Simulation summary

Within hybrid DFT (HSE06), tetragonal CsTlCdTiO4 (#82) (remark: doubtful: the cell and its end members may not have kept one structure) is found to have an energy of mixing from Cs2CdTiO4 and Tl2CdTiO4 in the I-4 structure of -0.539 meV/atom.